[SbOF3(OH)2]²⁻(aq), octahedral coordination, spin singlet by B3LYP-D4/C-PCM with 12 explicit outer waters (remark: a structure keeps a stray imaginary mode) -> mean bond length from Sb to F 2.008 Å, mean bond length from Sb to oxo 1.903 Å, mean bond length from Sb to hydroxide 1.993 Å, number of hydrogen bonds donated to the outer waters 2, number of hydrogen bonds accepted from the outer waters 7